First-principles data

- Y₄NS₃ (space group #65): DFT (PBEsol) bulk modulus B0 111 GPa